DFT results

We ran DFT (PBEsol) on the band of the symmetric Si-Cl stretch of Cl bonded to Si (one mode per cell) at the reacting site after the step O-SiMe3* + Si2Cl6 → O-Si(SiCl3)Cl2* + SiMe3Cl (earlier: SiMe3(NMe2) binds at O-H and loses NMe2 as HNMe2; SiCl3 = trichlorosilyl) on SiO2(101) (α-cristobalite, 4.9 single silanols/nm²) (1.6 nm² cell) (remark: not checked against measurements; the product may have lower forms; less sure, as it couples to atoms that were held; rough, from few k-points) and found that its infrared intensity (per cell, summed over both in-plane directions) is 47 km/mol.